First-principles data

Task: estimate the r2SCAN+rVV10 result for Pm-3m TmTl(110) with a P42/mnm CrO2(100) overlayer.
Answer: work of separation 4.40 J/m², shortest distance across 2.03 Å and contact potential 2.50 eV

Q: What does r2SCAN+rVV10 give for Fm-3m CaO(100) on Pmc21 AlInN2(010) [wurtzite (10-10)]?
A: The work of separation is 1.10 J/m², the shortest distance across is 2.23 Å and the interface dipole is -1.93 eV.

Task: estimate the r2SCAN+rVV10 result for P6/mmm TiB2(0001) on Pm-3m ScAl3(111), fit 4.
Answer: work of separation 4.76 J/m², shortest distance across 2.34 Å and contact potential 2.05 eV

Q: What does r2SCAN+rVV10 with HSE06 band edges give for Fm-3m BaF2(111) grown on P-3m1 Ge2Sb2Te5(0001)?
A: The valence offset (film less substrate) is -4.72 eV and the conduction offset (film less substrate) is 3.78 eV.

Q: What does r2SCAN+rVV10 with HSE06 band edges give for R-3 BaSnF6(10-10) on Pnna GeAsSe(001)?
A: The valence offset (film less substrate) is -5.09 eV and the conduction offset (film less substrate) is 0.387 eV.

Task: estimate the r2SCAN+rVV10 result for Pnma MoO3(100) with a Fd-3m La2Hf2O7(110) overlayer.
Answer: work of separation 0.304 J/m², shortest distance across 2.35 Å and interface dipole -0.868 eV

Q: What does r2SCAN+rVV10 with HSE06 band edges give for an I4/mcm Cr5B3(112) contact on P63/mmc Li3As(0001) (remark: this method failed a lab check: a barrier's change between two metals on one substrate)?
A: The electron barrier is -0.257 eV and the hole barrier is 1.34 eV.

Task: estimate the r2SCAN with HSE06 band edges result for BaSi on a-HfSiO4 (remark: a learned potential made the glass; doubtful).
Answer: hole barrier 5.14 eV

Q: What does r2SCAN+rVV10 with HSE06 band edges give for P42/mnm SnO2(100) grown on F-43m GaN(100), lattice match 2?
A: The valence offset (film less substrate) is -1.04 eV and the conduction offset (film less substrate) is -1.19 eV.

Task: estimate the r2SCAN+rVV10 result for Fd-3m Si(100) with a Fd-3m ZnGa2O4(100) overlayer.
Answer: work of separation 2.39 J/m², shortest distance across 1.66 Å and interface dipole 1.09 eV

Q: What does r2SCAN+U give for AlFeNaKO4 (P41, no. 76)?
A: The energy of formation is -2.30 eV per atom.

Task: estimate the r²SCAN result for mu-Ni7Ta6.
Answer: density 14.02 g/cm³, energy above competing phases 38 meV/atom, cohesive energy 6.44 eV/atom and states at Fermi level 0.77 per eV per atom

Task: estimate the HSE06 + spin-orbit coupling result for the In0.125Ga0.875As0.125Sb0.875/Al0.6875Ga0.3125Sb heterojunction, coherently strained to (001)-oriented GaSb.
Answer: electron barrier from the first layer into the second 0.660 eV, hole barrier from the first layer into the second 0.272 eV, calculated first layer's gap 0.404 eV and calculated second layer's gap 1.34 eV

Q: What does r2SCAN+rVV10 give for Fm-3m HfC(100) on P4/mmm NbRu(101)?
A: The work of separation is 2.89 J/m², the shortest distance across is 2.24 Å and the contact potential is -0.246 eV.

Task: estimate the r2SCAN+rVV10 with HSE06 band edges result for I4/mmm Ca4As2O(001) on F-43m BeS(110).
Answer: valence offset (film less substrate) 2.00 eV and conduction offset (film less substrate) -0.218 eV

Task: estimate the r2SCAN+rVV10 with HSE06 band edges result for F-43m CdTe(110) grown on Fm-3m BaSe(100), lattice match 2.
Answer: valence offset (film less substrate) 0.268 eV and conduction offset (film less substrate) -1.11 eV